Formula  System  Functional  Remark  Result
an O vacancy near the interface of SiO2 on Si0.5Ge0.5(001) strained to Si  0.9 Å into the Si0.5Ge0.5 from interface 1, total charge 0, reaction: Si-Si + HCl → Si-Cl + H-Si  DFT-r2SCAN  one path at one site in one model; not checked against measurements  energy barrier from the initial state to the transition state 0.51 eV; barrier height for the reverse reaction 1.82 eV; reaction energy -1.32 eV
V_O near the GeO2/Ge(001) interface, model 2  1.5 Å into the Ge from interface 1, total charge 0, reaction: Ge-Ge + H2 → Ge-H + H-Ge  DFT-HSE06  one path at one site in one model; not checked against measurements  energy barrier from the initial state to the transition state 2.55 eV
an O vacancy near the interface of Al2SiO5 on GaN(0001)  2.4 Å into the amorphous Al2SiO5 from interface 1, the Ga face, (0001), of GaN against Al2SiO5, total charge 0, reaction: Si-Si + H2 → Si-H + H-Si  DFT-HSE06  one path at one site in one model; the reactants have a lower arrangement; not checked against measurements  energy barrier from the initial state to the transition state 0.64 eV; reaction energy -2.03 eV
unbroken Al-O bond near the Al2O3-on-4H-SiC(0001) interface  1.3 Å into the amorphous Al2O3 from interface 1, the Si face, (0001), of 4H-SiC against Al2O3, total charge 0, reaction: Al-O + H2 → Al-H + H-O  HISS  one path at one site in one model; the bonds that change differ from those named; not checked against measurements  energy barrier from the initial state to the transition state 1.38 eV; barrier height for the reverse reaction 0.50 eV; reaction energy 0.88 eV
near-interface Si dangling bond with three C back-bonds at SiO2 on both polar faces of 4H-SiC, in model 3  0.6 Å into the 4H-SiC from interface 1, the Si face, (0001), of 4H-SiC against SiO2, total charge 0, reaction: Si• + HF → Si-F + H  DFT-HSE06  one path at one site in one model; the released atom ends up bonded, not free; not checked against measurements  energy barrier from the initial state to the transition state 1.19 eV; barrier height for the reverse reaction 3.76 eV; reaction energy -2.57 eV
ordinary oxygen site in the vicinity of the interface of amorphous HfO2 on amorphous InGaZnO4  5.6 Å into the amorphous HfO2 from interface 2, total charge +1, reaction: O-H → H on another O, sought towards the channel's middle  DFT-r2SCAN  one path at one site in one model; not checked against measurements  energy barrier from the initial state to the transition state 1.11 eV; barrier height for the reverse reaction 1.53 eV; reaction energy -0.43 eV
a Ge dangling bond (backed by two Ge and one Si) near the interface of SiO2 on relaxed Si0.25Ge0.75(001)  0.5 Å into the Si0.25Ge0.75 from interface 2, total charge 0, reaction: Ge-H + H′2 → Ge-H′ + HH′  DFT-HSE06  one path at one site in one model; this method missed its lab check  energy barrier from the initial state to the transition state 2.96 eV; barrier height for the reverse reaction 2.27 eV; reaction energy 0.68 eV
V_O near the a-ZrO2/a-Al2O3 interface  5.2 Å into the amorphous Al2O3 from interface 1, total charge 0, reaction: the O vacancy + H2 → 2 H on its cations  HISS  one path at one site in one model; not checked against measurements  energy barrier from the initial state to the transition state 0.57 eV; barrier height for the reverse reaction 2.38 eV; reaction energy -1.81 eV
Sb_2O≡Ga• centre near the interface of Al2O3 on Ga-terminated GaSb(001)  0.2 Å into the GaSb from interface 1, the upper cation-terminated (001) face of GaSb against Al2O3, total charge +1, reaction: Ga-H + H on an anion → bare Ga + H2  HISS  one path at one site in one model; the reactants have a lower arrangement; not checked against measurements  energy barrier from the initial state to the transition state 0.45 eV; reaction energy 0.12 eV
V_O near an interface of the La-doped HfO2/SiO2/Si(001) stack  4.8 Å into the amorphous HfO2 from interface 2, the first interface of SiO2 with HfO2, total charge 0, reaction: the O vacancy + H2 → 2 H on its cations  HISS  one path at one site in one model; the reactants have a lower arrangement; not checked against measurements  energy barrier from the initial state to the transition state 0.34 eV; reaction energy -2.21 eV
Si dangling bond with mixed Ge/O/Si backbonding near the interface of a HfO2/SiO2 stack on Si0.5Ge0.5(001) pseudomorphic to Si  0.4 Å into the Si0.5Ge0.5 from interface 4, the lower (001) face of Si0.5Ge0.5 against SiO2, total charge 0, reaction: Si-H + HF → Si-F + H2  DFT-HSE06  one path at one site in one model; an end point may not be fully relaxed; not checked against measurements  energy barrier from the initial state to the transition state 1.69 eV; barrier height for the reverse reaction 2.59 eV; reaction energy -0.90 eV
Si DB with Si_2O backbonding near the HfO2/Si(001) interface  0.4 Å into the Si from interface 1, the upper (001) face of Si against HfO2, total charge 0, reaction: Si-H + NH3 → Si-NH2 + H2  HISS  one path at one site in one model; not checked against measurements  energy barrier from the initial state to the transition state 1.65 eV